crystal & case & theory & remark & result \\
\hline
amorphous MoO3 with 4.1 OH per nm² (a model of molybdenum's native oxide), carrying the product of Ru(chd)(CO)3 → Ru(chd)(CO)2* + CO & reaction Ru(chd)(CO)2* + H2 → RuH(chd)(CO)2* + H* (with that H on an atom that held the fragment), 1.46 nm² cell & r2SCAN+rVV10 & one patch of a glass that a learned potential made; the precursor's own reaction is doubtful & H–O separation at the saddle point for the bond that forms 1.38 Å; Ru–H separation at the saddle point for the bond that forms 1.78 Å; H-H distance at the transition state, for a bond that the reaction breaks 0.96 Å; lower bound on the imaginary frequency along the reaction coordinate at the transition state 1152 cm^-1 \\
amorphous HfO2 with 6.7 OH per nm², carrying the product of O-H* + MoOF4 → O-MoOF3* + HF & reaction MoOF3* + H2 → MoHF3(OH)*, 1.19 nm² cell & r2SCAN+rVV10 & one patch of a glass that a learned potential made; the precursor's own reaction is doubtful & H–O separation at the saddle point for the bond that forms 1.26 Å; Mo–H separation at the saddle point for the bond that forms 1.87 Å; H-H distance at the transition state, for a bond that the reaction breaks 1.01 Å; lower bound on the imaginary frequency along the reaction coordinate at the transition state 1568 cm^-1 \\